Computed values

Crystal & Symmetry & Theory & Incompressibility [GPa] \\
\hline
CsK$_{2}$I$_{3}$ & #164 & HSE06 hybrid DFT & 10 \\
TaNb2VN4 & Pmm2 & PET-MAD-S 1.6 (machine-learned potential) & 299 \\
Ba$_{2}$Zn$_{2}$Ge & #15 & DFT (PBEsol) & 32 \\
Ta$_{8}$Ru$_{3}$Zn & #123 & MACE-MPA-0 (machine-learned potential) & 229 \\